Calculated properties

| Crystal | Symmetry | System | Theory | Remark | Substitution energy [eV] |
|---|---|---|---|---|---|
| TaW3S7Te | P1 | Cl atom occupying a S lattice site (site 3 of 7), 1/14 substitution | LDA | doubtful: it includes the strain energy of another functional's geometry | -0.35 |
| Ti4Co7Ge6 | Im-3m | Mn atom occupying a Ti lattice site, 1/8 substitution | PBEsol | - | 1.71 |
| Ba2Pt8As | Cm | Sr atom occupying a Ba lattice site, 1/6 substitution | r2SCAN | - | -0.17 |
| Ti2AlC MAX phase | P63/mmc | Ca substituting for Ti, 1 in 16 | r2SCAN+rVV10 | - | 3.43 |
| Zn2AlNO2 | Cmc2_1 | Ga atom occupying an Al lattice site, 1/6 substitution | MACE-MPA-0+D3(BJ) (machine-learned potential) | - | 2.22 |
| La2Sn2O7 | Fd-3m | C substituting for O (next to 2 Sn), 1 in 28 | SevenNet-l3i5 (machine-learned potential) | - | 7.68 |
| SrMg6Al2 | P4/mmm | Ca atom occupying a Sr lattice site, 1/4 substitution | rev-vdW-DF2 | doubtful: it includes the strain energy of another functional's geometry | 0.25 |
| Ga4NPAs2 | Pmm2 | Sb atom occupying a P lattice site, 1/4 substitution | r2SCAN | - | 0.89 |
| La2PtAs2 | P6_3/mmc | P atom occupying an As lattice site (6-fold site), 1/12 substitution | r2SCAN | - | 0.07 |
| AuGeAs2 | I-42d | Ga atom occupying an Au lattice site, 1/8 substitution | HSE06 | - | -1.33 |
| TiTaMoRu | F-43m | Bi substituting for Ta, 1 in 8 | r2SCAN+D3(BJ)-ATM | - | 2.22 |
| Ga8Ge | C2/m | Sn atom occupying a Ga lattice site (next to 8 Ga and 1 Ge), 1/24 substitution | BEEF-vdW | doubtful: it includes the strain energy of another functional's geometry | 0.16 |